Simulation summary

Task: estimate the r2SCAN+U result for Fe1 O4 Os1 (space group P312, no. 149).
Answer: rigidity modulus 120.3 GPa and Young modulus 309 GPa

Q: What does r2SCAN+rVV10 give for CdAlCl4 (space group P-3)?
A: The crystallographic density Dx is 2.92 g/cc, the energy above the convex hull of competing phases is 12 meV atom⁻¹ and the E_coh is 3.30 eV/atom.

Q: What does PBE give for B8 Ni7 (space group Immm, no. 71)?
A: The crystallographic density Dx is 6.85 g/cc, the energy above the convex hull of competing phases is 72 meV atom⁻¹, the E_coh is 5.71 eV/atom and the density of states at the Fermi level is 0.37 per eV per atom.

Q: What does r2SCAN+U give for Cr1 Mn1 Ni1 O4 (space group Imma, no. 74)?
A: The crystallographic density Dx is 5.24 g/cc and the density of states at the Fermi level is 0.067 per eV per atom.